| compound | symmetry | case | method | remark | result |
|---|---|---|---|---|---|
| sapphire (Al<sub>2</sub>O<sub>3</sub>) | - | C on the O site next to Ga on the Al site, ground-state structure at each charge state q | HSE06 | the supercell may bias an open shell's anisotropy; not checked against measurements | transition level above the valence band top at a hydrostatic volume change of -1.5% (0/-1) 3.494 eV; transition level above the valence band top at a hydrostatic volume change of +1.5% (0/-1) 3.425 eV; transition level above the valence band top at -2% biaxial strain in the (001) plane (0/-1) 3.594 eV; transition level above the valence band top at +2% biaxial strain in the (001) plane (0/-1) 3.138 eV; transition level above the valence band top at -1% strain under uniaxial stress along [100] in the most favourable orientation (0/-1) 3.480 eV; transition level above the valence band top at +1% strain under uniaxial stress along [100] in the most favourable orientation (0/-1) 3.398 eV |
| wurtzite BeO | P6<sub>3</sub>mc, no. 186 | missing Be atom next to a missing Be atom, ground-state structure at each charge state q | HSE06 | the spin is unsure; not checked against measurements | transition level above the valence band top at a hydrostatic volume change of -1.5% (-1/-2) 2.480 eV; transition level above the valence band top at a hydrostatic volume change of +1.5% (-1/-2) 2.407 eV; transition level above the valence band top at -2% biaxial strain in the (001) plane (-1/-2) 2.420 eV; transition level above the valence band top at +2% biaxial strain in the (001) plane (-1/-2) 2.345 eV; transition level above the valence band top at -1% strain under uniaxial stress along [100] in the most favourable orientation (-1/-2) 2.443 eV; transition level above the valence band top at +1% strain under uniaxial stress along [100] in the most favourable orientation (-1/-2) 2.419 eV |
| diamond cubic Si | Fd-3m | Au on Si's site next to Bi on Si's site, in its lowest form at each charge | HSE06 | the spin is unsure | transition level above the valence band top at a hydrostatic volume change of -1.5% (+1/0) 0.245 eV; transition level above the valence band top at a hydrostatic volume change of +1.5% (+1/0) 0.255 eV; transition level above the valence band top at -2% biaxial strain in the (001) plane in the most favourable orientation (+1/0) 0.254 eV; transition level above the valence band top at +2% biaxial strain in the (001) plane in the most favourable orientation (+1/0) 0.040 eV; transition level above the valence band top at -1% strain under uniaxial stress along [110] in the most favourable orientation (+1/0) 0.162 eV; transition level above the valence band top at +1% strain under uniaxial stress along [110] in the most favourable orientation (+1/0) 0.185 eV |
| alpha-GaN | - | Fe on the Ga site next to Ge on the Ga site, ground-state structure at each charge state q | HSE06 | its two charges lie on unlike sites or axes; not checked against measurements | transition level above the valence band top at a hydrostatic volume change of -1.5% (+1/0) 2.231 eV; transition level above the valence band top at a hydrostatic volume change of +1.5% (+1/0) 2.175 eV; transition level above the valence band top at -2% biaxial strain in the (001) plane (+1/0) 2.201 eV; transition level above the valence band top at +2% biaxial strain in the (001) plane (+1/0) 2.052 eV; transition level above the valence band top at -1% strain under uniaxial stress along [100] in the most favourable orientation (+1/0) 2.158 eV; transition level above the valence band top at +1% strain under uniaxial stress along [100] in the most favourable orientation (+1/0) 2.155 eV |
| wurtzite AlN | P63mc | Be on Al's site next to C on N's site, in its lowest form at each charge | HSE06 | the pair may not be bound; its two charges lie on unlike sites or axes; not checked against measurements | transition level above the valence band top at a hydrostatic volume change of -1.5% (-1/-2) 2.882 eV; transition level above the valence band top at a hydrostatic volume change of +1.5% (-1/-2) 2.866 eV; transition level above the valence band top at -2% biaxial strain in the (001) plane (-1/-2) 3.073 eV; transition level above the valence band top at +2% biaxial strain in the (001) plane (-1/-2) 2.620 eV; transition level above the valence band top at -1% strain under uniaxial stress along [100] in the most favourable orientation (-1/-2) 2.914 eV; transition level above the valence band top at +1% strain under uniaxial stress along [100] in the most favourable orientation (-1/-2) 2.828 eV |
| cubic Y2O3 | Ia-3 | Ca on Y's site next to Ca on Y's site, in its lowest form at each charge | HSE06 | the pair may not be bound; not checked against measurements | transition level above the valence band top at a hydrostatic volume change of -1.5% (0/-2) 1.117 eV; transition level above the valence band top at a hydrostatic volume change of +1.5% (0/-2) 1.125 eV; transition level above the valence band top at -2% biaxial strain in the (001) plane in the most favourable orientation (0/-2) 1.164 eV; transition level above the valence band top at +2% biaxial strain in the (001) plane in the most favourable orientation (0/-2) 1.183 eV; transition level above the valence band top at -1% strain under uniaxial stress along [110] in the most favourable orientation (0/-2) 1.140 eV; transition level above the valence band top at +1% strain under uniaxial stress along [110] in the most favourable orientation (0/-2) 1.138 eV |
| hafnium zirconium oxide (HfZrO<sub>4</sub>) | Pc, no. 7 | La on the Zr site next to W on the Hf site, ordered phase of the alloy, minimum-energy defect configuration at each q | HSE06 | the supercell may bias an open shell's anisotropy; not checked against measurements | transition level above the valence band top at a hydrostatic volume change of -1.5% (0/-1) 3.808 eV; transition level above the valence band top at a hydrostatic volume change of +1.5% (0/-1) 3.732 eV; transition level above the valence band top at -2% biaxial strain in the (001) plane (0/-1) 3.815 eV; transition level above the valence band top at +2% biaxial strain in the (001) plane (0/-1) 3.760 eV; transition level above the valence band top at -1% strain under uniaxial stress along [100] (0/-1) 3.750 eV; transition level above the valence band top at +1% strain under uniaxial stress along [100] (0/-1) 3.777 eV |
| monoclinic HfO<sub>2</sub> | P2<sub>1</sub>/c, no. 14 | S on the O site next to Sn on the Hf site, ground-state structure at each charge state q | HSE06 | its two charges lie on unlike sites or axes; not checked against measurements | transition level above the valence band top at a hydrostatic volume change of -1.5% (0/-2) 4.695 eV; transition level above the valence band top at a hydrostatic volume change of +1.5% (0/-2) 4.510 eV; transition level above the valence band top at -2% biaxial strain in the (001) plane (0/-2) 4.934 eV; transition level above the valence band top at +2% biaxial strain in the (001) plane (0/-2) 4.271 eV; transition level above the valence band top at -1% strain under uniaxial stress along [100] (0/-2) 4.654 eV; transition level above the valence band top at +1% strain under uniaxial stress along [100] (0/-2) 4.531 eV |